{"formula": "the reaction H2* → 2 H* on Si-terminated ZrSi2(021) (axes c < a < b)", "xc": "optB88-vdW//rev-vdW-DF2", "remark": "not checked against measurements", "ΔE_rxn (species adsorbed separately) [eV]": -0.96}
{"formula": "amorphous Ta2O5 with 4.7×10¹⁴ OH/cm²", "case": "reaction [C5H7O2]* + Ru(EtCp)2 → EtCp* + [C5H7O2]Ru(EtCp)* (Ru(EtCp)2 = bis(ethylcyclopentadienyl)ruthenium) at a full inhibitor layer of acetylacetone (enol) (bound by Hacac + OH* → C5H7O2* + H2O; 3.1 per nm²), less one molecule per cell,, 1.27 nm² cell", "xc": "HSE06-D3(BJ)//r2SCAN+rVV10", "remark": "not checked against measurements; one patch of a glass that a learned potential made; the slab has a lower form", "reaction energy before product desorption, relative to the separated reactants [eV]": 2.02}
{"formula": "MoO2F2_ads + Si(CH3)3_ads → MoO2F_ads + SiF(CH3)3_ads over Mo(110)", "xc": "r2SCAN+rVV10//rev-vdW-DF2", "remark": "this method puts whole depositions too far uphill", "ΔE_rxn (species adsorbed separately) [eV]": 0.33}
{"formula": "the reaction SiBr2Cl2* → SiBr2Cl* + Cl* on Si-terminated C54-TiSi2(111)", "xc": "rev-vdW-DF2", "remark": "not checked against measurements", "ΔE_rxn (species adsorbed separately) [eV]": -0.85}
{"formula": "amorphous Si3N4 film surface with NH2 and NH site densities of 4.3 and 4.3 nm⁻², respectively", "case": "reaction NH2* + EtOH → OEt* + NH3 (EtOH = ethanol), 1.16 nm² cell", "xc": "optB88-vdW//r2SCAN+rVV10", "remark": "not checked against measurements; its edge-sharing tetrahedra may be unusually reactive; one patch of a glass that a learned potential made; the slab has a lower form", "reaction energy before product desorption, relative to the separated reactants [eV]": -1.29, "ΔE, separated reactants → separated products [eV]": -0.76, "desorption energy of the gaseous by-product [eV]": 0.53}
{"formula": "the reaction Al(CH3)3I* → Al(CH3)3* + I* on Al-terminated γ-TiAl(110)", "xc": "r2SCAN+rVV10//rev-vdW-DF2", "remark": "this method puts whole depositions too far uphill; the slab's lower magnetic state isn't used", "ΔE_rxn (species adsorbed separately) [eV]": -0.47}
{"formula": "Ru(CO)3* → Ru(CO)2* + CO* on Ru(0001)", "xc": "RPBE//rev-vdW-DF2", "remark": "this method puts whole depositions too far uphill", "ΔE_rxn (species adsorbed separately) [eV]": -0.05}
{"formula": "amorphous SiO2 with 4.1×10¹⁴ OH/cm²", "case": "reaction [CHO2]* + Ru(tmm)(CO)3 → [CHO2]Ru(tmm)(CO)2* + CO (Ru(tmm)(CO)3 = tricarbonyl(trimethylenemethane)ruthenium) at a full inhibitor layer of HCOOH (bound by HCOOH + OH* → CHO2* + H2O; 4.1 per nm²), less one molecule per cell,, 1.45 nm² cell", "xc": "rev-vdW-DF2//r2SCAN+rVV10", "remark": "not checked against measurements; one patch of a glass that a learned potential made; the slab has a lower form", "reaction energy before product desorption, relative to the separated reactants [eV]": 0.81, "ΔE, separated reactants → separated products [eV]": 0.95}